First-principles data

Formula; Space group; Case; Method; Remark; Result
monoclinic HfO2; P21/c; interstitial Mo, charge +1, spin 1/2, about C1 symmetry, nucleus: O with 3 Hf at 2.12 to 2.21 Å and 1 Mo at 2.15 Å, 2.15 Å from the atom with the most spin; r2SCAN on HSE06 geometries; in a test radical the isotropic part was over 25% off the all-electron value; "isotropic part of the ¹⁷O hyperfine tensor -1.70 MHz; anisotropic part b of the ¹⁷O hyperfine interaction (A∥ = a_iso + 2b) -3.34 MHz"
low quartz (SiO2); -; vacancy on the oxygen sublattice complexed with an aluminum substitutional on silicon (VO–AlSi), charge 0, spin 1/2, about C1 symmetry, nucleus: O with 2 Si at 1.60 to 1.62 Å, 1.6 Å from the atom with the most spin, the lower in isotropic coupling's size of 2 such; HSE; this charge is never the stable one; "isotropic part of the ¹⁷O hyperfine tensor -37.6 MHz; anisotropic part b of the ¹⁷O hyperfine interaction (A∥ = a_iso + 2b) -12.0 MHz; eQV_zz/h at the ¹⁷O nucleus -5.36 MHz; asymmetry of the EFG tensor 0.42; Voronoi spin population of the atom 0.070 electrons; s contribution to the site's PAW-sphere spin magnetisation 0.005 electrons"